HNMe2 adsorbed on α-quartz SiO2(0001) with 9.7 geminal silanols per nm² (coverage 0.70 per nm², intact) was studied in RPA@PBEsol//r²SCAN+rVV10 (remark: the same calculation in CCSD(T)-corrected RPA+rSE missed its lab check), where its adsorption energy, negative when adsorption is favourable equals -0.60 eV.